First-principles data

At the DFT-r2SCAN level, a substitutional As impurity at the Ga site in rhombohedral indium gallium zinc oxide in R3m, no. 160 (ordered host, defect in charge state +2) shows an off-center displacement of As of 0.01 Å.
At the DFT-r2SCAN level, a substitutional As impurity at the Mg site in cubic magnesium oxide in Fm-3m, no. 225 (in the q = +1 charge state) shows an off-center displacement of As of 0.00 Å.